compound  system  functional  remark  result
O vacancy near the amorphous HfO2/amorphous Al2O3 interface  site in the amorphous Al2O3 film, 3.1 Å off interface 2, CN = 3 (Al)  r²SCAN  one site in one model; a metastable level in HSE06; the defect moves or rebonds away from this site; not converged with the cell's size; a lower structure may be missing; the same calculation in HSE06 missed its lab check  ε(+2/+1) − E_VBM, a-HfO2 3.46 eV
Ti on Hf's site near the interface of amorphous HfO2 on amorphous SiO2  0.4 Å into the amorphous HfO2 from interface 2, at a site bonded to 7 O  HISS  one site in one model; not converged with the cell's size; the same calculation in HSE06 missed its lab check  ε(0/-1) − E_VBM, a-HfO2 3.38 eV